Computed values

Compound; Case; Method; Energy difference ΔE with respect to the unstrained lattice [meV/atom]; Shear component of the stress tensor [GPa]
triple perovskite Nb2CoBa3O9; applied [0001]–[11-20] shear of +6.75%; PET-OMat-S (machine-learned potential); 10.87; 3.705